compound; theory; remark; migration energy of the Ge–vacancy pair on Ru sites along [0001] [eV]; migration energy of the Ge–vacancy pair on Ru sites along [45̄10] [eV]; diffusion barrier of the Ge interstitial or interstitialcy along [0001] [eV]
Ge diffusion along the Σ7 (21-30)[0001] symmetric tilt grain boundary in hcp Ru; DFT-PBEsol; the same calculation in r2SCAN missed its lab check; 2.27; 2.79; 1.09